InGaZnO$_4$ in a low-density amorphous state at 4.75 g/cm³, O atom (bonded to 1 In and 2 Ga; 3.07 Å from the defect) at an O vacancy (charge 0; the missing O was bonded to 2 In and 1 Ga; nearest metals In at 1.5 Å, Ga at 1.9 Å, Zn at 3.0 Å, In at 3.1 Å and Ga at 3.4 Å)
functional: r²SCAN
remark: such values missed their lab check; a learned potential made the glass; includes a lasting rearrangement of the glass
C_Q (e²qQ/h) of ¹⁷O: 5.26 MHz
asymmetry η$_Q$ of the quadrupole coupling tensor: 0.42